Calculated properties

Formula	Symmetry	System	Theory	Remark	Cell spin magnetic moment [μ_B]	Largest atomic spin magnetic moment [μ_B]
Ba2IrCuO6	I4/m	neutral H interstitial, 30-atom cell	HSE12	not the ground state	11	1.439
bixbyite O3Sc2	-	W-for-Sc substitution (site 1 of 2), 1 in 16	r2SCAN	-	3	1.641